DFT results

TiN(111), with a full layer of O in the places of the next N, and H on one O in three, reaction O-H* + Hf(NMe2)4 → O-Hf(NMe2)3* + HNMe2 (Hf(NMe2)4 = tetrakis(dimethylamido)hafnium) at a full inhibitor layer of trimethoxy(propyl)silane (bound by Si(nPr)(OMe)3 + H* → SiC5H13O2* + CH4O; 1.8 per nm²), 1.62 nm² cell, gas at 10 Pa | transition-state theory on r2SCAN+rVV10 (remark: not checked against measurements; a surface atom is drawn up, over an unknown barrier; an unconfirmed saddle; with estimated vibrations) | log10 of the reverse rate constant in s⁻¹ (250 °C) 8.0